Simulation summary

| formula | symmetry | method | calculated direct–fundamental bandgap difference (optimally tuned hybrid functional) [eV] |
|---|---|---|---|
| spinel cadmium aluminate | Fd$\bar{3}$m | an optimally tuned hybrid (PBE-based, with a spin-orbit correction) | 0.00 |
| chalcopyrite copper gallium disulfide | - | an optimally tuned hybrid (PBE-based, with a spin-orbit correction) | 0.00 |
| Li$_2$SbS$_3$ | P$\bar{1}$ | an optimally tuned hybrid (PBE-based, with a spin-orbit correction) | 0.05 |